First-principles data

InGaZnO4 (amorphous, low density, 5.24 g/cm³), O atom (bonded to 2 In and 1 Zn; 2.73 Å from the defect) at an O vacancy (charge 0; the missing O was bonded to 1 In, 2 Ga and 1 Zn; nearest metals Zn at 1.7 Å, Ga at 1.8 Å, Ga at 1.9 Å, In at 2.5 Å and Zn at 3.7 Å) / DFT (r2SCAN) (remark: such values missed their lab check; a learned potential made the glass) / quadrupole coupling C_Q of ¹⁷O: 4.42 MHz / field-gradient asymmetry η: 0.57